formula & symmetry & case & method & result \\
\hline
Zr5BN4 & I4/m & neutral Zr vacancy (next to 1 B and 5 N), 30-atom cell & OFR2 & mean density of states in a window of roughly ±0.4 eV centred on E$_F$ 0.232 states/eV per atom \\
Ba$_3$ZrTa$_2$O$_9$ & #123 & - & DFT-r2SCAN & mean density of states in a window of roughly ±0.4 eV centred on E$_F$ 0.191 states/eV per atom \\
Pt$_6$AuGa & #123 & - & DFT-PBEsol & mean density of states in a window of roughly ±0.4 eV centred on E$_F$ 0.861 states/eV per atom \\
ScHfRhZn & #216 & $\mathrm{Ag_{Rh}}$, 1 in 8 & MS-PBEl & mean density of states in a window of roughly ±0.4 eV centred on E$_F$ 0.652 states/eV per atom \\
CoPt2Si3 & P21/m & - & WC & mean density of states in a window of roughly ±0.4 eV centred on E$_F$ 0.274 states/eV per atom \\
Ni$_5$GeSi & #123 & $\mathrm{Ga_{Ge}}$, 1 in 4 & DFT-PBEsol & mean density of states in a window of roughly ±0.4 eV centred on E$_F$ 0.636 states/eV per atom \\
Mo & - & - & MGGAC & mean density of states in a window of roughly ±0.4 eV centred on E$_F$ 0.637 states/eV per atom \\
BaMg$_2$AgGe & #107 & $\mathrm{Zn_{Ge}}$, 1 in 5 & DFT (LDA) & mean density of states in a window of roughly ±0.4 eV centred on E$_F$ 0.506 states/eV per atom \\
Co$_3$Pt$_2$Ni$_3$ & #115 & neutral $\mathrm{Pt_{Co}}$ (next to 2 Co, 6 Ni and 4 Pt), 32-atom cell & DFT-r2SCAN & mean density of states in a window of roughly ±0.4 eV centred on E$_F$ 0.848 states/eV per atom; DOS spin polarization near E$_F$ -65.58 %; total magnetic moment per cell 35.02 μ_B; maximum spin magnetic moment on a single atom 2.148 μ_B \\
Sr3Cu4As4 & P-3m1 & Ba substituting for Sr (site 2 of 2), 1 in 9 & DFT-HSE06 & mean density of states in a window of roughly ±0.4 eV centred on E$_F$ 0.299 states/eV per atom \\
Ti$_2$MoAlC$_2$ & #186 & $\mathrm{Ga_{Al}}$, 1 in 8 & DFT-PBEsol & mean density of states in a window of roughly ±0.4 eV centred on E$_F$ 0.347 states/eV per atom \\
Pd$_4$GaAl$_3$ & #146 & neutral $\mathrm{Pd_{Ga}}$, 32-atom cell & WC & mean density of states in a window of roughly ±0.4 eV centred on E$_F$ 0.359 states/eV per atom \\